Calculated properties

Boltzmann equation in r²SCAN predicts that CdZn3S4 [P-43m] has a fraction of the phonon thermal conductivity carried by interband tunneling at 300 K (r2SCAN BTE) of 1.22 %, a ratio of maximum to minimum directional lattice thermal conductivity at 300 K from the Boltzmann transport equation with the r2SCAN functional of 1.00, a lowest principal lattice thermal conductivity at 300 K from the phonon Boltzmann equation with r2SCAN force constants of 14.98 W/m-K, a mode-averaged phonon linewidth normalized by frequency at 300 K with the r2SCAN meta-GGA of 1.5 % and a direction-averaged lattice contribution to the thermal conductivity at 300 K from Boltzmann transport theory at the r2SCAN level of 14.98 W/m-K. Boltzmann equation in r²SCAN predicts that Cu6MnTaSe8 [F-43m] has a fraction of the phonon thermal conductivity carried by interband tunneling at 300 K (r2SCAN BTE) of 2.12 % and a mode-averaged phonon linewidth normalized by frequency at 300 K with the r2SCAN meta-GGA of 2.9 %.